Computed values

| crystal | symmetry | functional | ρλ along the worst axis [×10⁻¹⁶ Ω m²] | charge-current spin polarization P$_{j}$ [%] |
|---|---|---|---|---|
| TiVFeRu | P4mm | r²SCAN | 12.0 | 15 |
| Yb$_{3}$BiRu$_{4}$O$_{14}$ | R$\bar{3}$m | r²SCAN | 54.7 | 53 |